Simulation summary

Ba2HfZrO6 (space group P4/mmm)
functional: HSEsol
theoretical band gap: 4.71 eV

(010)-oriented IrCuGe2 surface (space group #58), 13.1 Å thick layer
functional: WC
remark: doubtful: it includes the strain energy of another functional's geometry
surface energy: 1.31 J/m2